Calculated properties

the gas-phase protolysis Co(Me-amd)2 + HCl → Co(Me-amd)Cl + HMe-amd, HMe-amd: N,N'-dimethylacetamidine, Me-amd: N,N'-dimethylacetamidinate by ωB97X-D3(BJ) → Co-Cl distance (new bond in the first product) 2.15 Å, Co-Cl Mayer bond order (new bond in the first product) 1.01, Hirshfeld charge on the Co in the first product 0.39 e, H-N distance (new bond in the second product) 1.00 Å, H-N Mayer bond order (new bond in the second product) 0.97